Q: What does HISS give for holmium orthovanadate (space group I4₁/amd, no. 141)?
A: The total magnetic moment per atom is 0.7 μ_B/atom.

Task: estimate the HSE12 result for a (100) film of Zr2PtSi2Ge (about 8 Å thick (on the ordered crystal's own axes), with Ti for the outermost Ge).
Answer: total magnetic moment per atom 0.2 μ_B/atom

Q: What does DFT-PBEsol give for triiron boride (space group Pnma, no. 62)?
A: The total magnetic moment per atom is 1.2 μ_B/atom.

Task: estimate the DFT-PBEsol result for Ni5Cu2Au2 (space group Immm).
Answer: total magnetic moment per atom 0.2 μ_B/atom

Task: estimate the DFT-PBEsol result for the (110) surface of SrMnZrN3 (space group P21/m) (9.0 Å film).
Answer: total magnetic moment per atom 0.2 μ_B/atom

Q: What does r²SCAN+rVV10 give for CoFe₅Pd₂Pt₂ (space group Pmm2, no. 25)?
A: The total magnetic moment per atom is 1.9 μ_B/atom.

Q: What does DFT-r2SCAN give for the lanthanum ferrite (112̄0) surface (space group R3̄c, no. 167) (5.4 Å thick film)?
A: The total magnetic moment per atom is 0.8 μ_B/atom.

Q: What does DFT-HSE06 give for Cs₂F₆FeRb (space group Fm3̄m, no. 225)?
A: The total magnetic moment per atom is 0.5 μ_B/atom.

Task: estimate the PBEsol+SOC result for GdMnSi (space group P4/nmm).
Answer: total magnetic moment per atom 3.1 μ_B/atom
Experiment gives it a saturation moment per atom of 1.7 μB (PbFCl type, 77 K, magnetisation).

Q: What does DFT-PBEsol give for the Co₅Ga₆Mn (001) surface (space group Immm, no. 71) (6.0 Å thick film)?
A: The total magnetic moment per atom is 0.4 μ_B/atom.

Q: What does DFT-r2SCAN give for the Heusler Au₂ErIn (110) surface (4.9 Å thick film)?
A: The total magnetic moment per atom is 0.7 μ_B/atom.

Q: What does DFT-r2SCAN give for Au₄HfV (space group P4/mmm, no. 123)?
A: The total magnetic moment per atom is 0.4 μ_B/atom.

Task: estimate the r²SCAN+rVV10 result for the clinopyroxene CoGe₂O₆Sr (001) surface (10.5 Å thick film).
Answer: total magnetic moment per atom 0.3 μ_B/atom

Q: What does DFT-r2SCAN give for the Fe₃Pt (100) surface (space group I4/mmm, no. 139) (7.3 Å thick film)?
A: The total magnetic moment per atom is 2.4 μ_B/atom.

Task: estimate the DFT-r2SCAN result for the Co₃Ga (100) surface (space group I4/mmm, no. 139) (7.2 Å thick film).
Answer: total magnetic moment per atom 1.3 μ_B/atom

Task: estimate the HSE12s result for the Co₅CuGa₄ (110) surface (space group P4/mmm, no. 123) (4.0 Å thick film).
Answer: total magnetic moment per atom 0.9 μ_B/atom

Task: estimate the DFT-HSE06 result for the Ag₂AlMn₂S₆ (010) surface (space group C2/m, no. 12) (10.1 Å thick film).
Answer: total magnetic moment per atom 0.6 μ_B/atom

Q: What does DFT-PBEsol give for NbPt₁₂Ti₂V (space group I4/mmm, no. 139)?
A: The total magnetic moment per atom is 0.1 μ_B/atom.

Task: estimate the DFT-r2SCAN result for the HfMn₂Ta (110) surface (space group P4/mmm, no. 123) (4.3 Å thick film).
Answer: total magnetic moment per atom 0.9 μ_B/atom

Q: What does DFT-PBEsol give for La₃O₇Rh (space group Cmcm, no. 63)?
A: The total magnetic moment per atom is 0.2 μ_B/atom.

Task: estimate the DFT-PBEsol result for the FeScSi (100) surface (space group I4/mmm, no. 139) (5.8 Å thick film).
Answer: total magnetic moment per atom 0.3 μ_B/atom

Q: What does DFT-HSE06 give for AsCrSe (space group P2₁3, no. 198)?
A: The total magnetic moment per atom is 1.0 μ_B/atom.

Q: What does DFT-r2SCAN give for the Cl₆CsMnV (112̄0) surface (space group P312, no. 149) (12.6 Å thick film)?
A: The total magnetic moment per atom is 0.8 μ_B/atom.

Task: estimate the rVV10+SOC result for neodymium bromide (space group Cmcm, no. 63).
Answer: total magnetic moment per atom 0.7 μ_B/atom